DFT results

[r²SCAN + SOC] rhombohedral BCl2CsO3Zn2 (R32, no. 155), holes: thermoelectric power at 300 K and a carrier density of 1e+18 cm⁻³ = 668 μV K⁻¹, thermoelectric power at 300 K and a carrier density of 1e+19 cm⁻³ = 470 μV K⁻¹, thermoelectric power at 300 K and a carrier density of 1e+20 cm⁻³ = 272 μV K⁻¹, thermoelectric power at 300 K and a carrier density of 1e+21 cm⁻³ = 89 μV K⁻¹
[HSE06 + SOC] monoclinic S4SiSnSr (P21/m, no. 11), n-type carriers: thermoelectric power at 300 K and a carrier density of 1e+18 cm⁻³ = -585 μV K⁻¹, thermoelectric power at 300 K and a carrier density of 1e+19 cm⁻³ = -387 μV K⁻¹, thermoelectric power at 300 K and a carrier density of 1e+20 cm⁻³ = -191 μV K⁻¹, thermoelectric power at 300 K and a carrier density of 1e+21 cm⁻³ = -29 μV K⁻¹